DFT results

LAK ΔSCF on r2SCAN geometries predicts that the metal atom (of those within 4 Å) whose 1s level changes most at an O vacancy (charge +2) in amorphous phase of InGaZnO4 (3 K/ps quench) (remark: not checked against measurements; a learned potential made the glass; without the cell's charged background, about 0.2 eV higher per unit of positive charge; some sites include a lasting rearrangement of the glass) has a Zn 2p core-level shift (CLS) averaged over 12 Zn sites and referenced to the mean Zn binding energy in the defect-free film of 0.70 eV, a Zn 2p CLS (min. of 12 Zn sites, site BE minus average Zn BE in the defect-free film) of 0.20 eV, a Zn 2p core-level binding energy shift relative to the Zn average in the defect-free film (maximum over 12 sites where the atom is Zn) of 1.20 eV and a Zn 2p XPS binding-energy shift from the element's average in the defect-free film (mean over the 8 sites 4-fold coordinated by O) of 0.54 eV. r2SCAN ΔSCF predicts that a Zn atom (with a share of the trapped electrons; neighbours O at 1.95, 2.02 and 2.12 Å; nearest metal Zn at 2.48 Å; 1.62 Å from the defect) at an O vacancy (charge 0; the missing O was bonded to 4 Zn; nearest metals Zn at 1.6 Å, Zn at 1.8 Å, Zn at 1.9 Å, Zn at 2.1 Å and Zn at 3.5 Å) in amorphous indium zinc oxide with an atomic In:Zn ratio of 1:3 (remark: not checked against measurements; a learned potential made the glass) has an E_B(Zn 2p) − ⟨E_B(Zn 2p, defect-free film)⟩ of 0.17 eV. r2SCAN ΔSCF gives a Zn atom (with a share of the trapped electrons; neighbours O at 1.91, 1.96 and 2.37 Å; nearest metal Zn at 2.43 Å; 1.7 Å from the defect) at an O vacancy (charge 0; the missing O was bonded to 4 Zn; nearest metals Zn at 1.6 Å, Zn at 1.7 Å, Zn at 1.8 Å, Zn at 2.5 Å and In at 3.0 Å) in amorphous indium zinc oxide with an atomic In:Zn ratio of 1:5 (remark: not checked against measurements; a learned potential made the glass; it may ionize in a larger cell) an E_B(Zn 2p) − ⟨E_B(Zn 2p, defect-free film)⟩ of 0.14 eV. LAK ΔSCF on r2SCAN geometries predicts that a Zn atom (neighbours O at 1.88, 1.98 and 2.08 Å; H at 1.60 Å; nearest metal Zn at 2.58 Å; 1.6 Å from the defect) at interstitial H (charge -1; as H on metal; nearest metals Zn at 1.6 Å, Zn at 1.7 Å, Zn at 3.2 Å, Zn at 3.2 Å and Zn at 3.2 Å) in amorphous In-Zn oxide (In:Zn = 1:2) (remark: not checked against measurements; a learned potential made the glass; usually not the lowest form at this charge; without the cell's charged background, about 0.2 eV higher per unit of positive charge) has an E_B(Zn 2p) − ⟨E_B(Zn 2p, defect-free film)⟩ of 0.10 eV.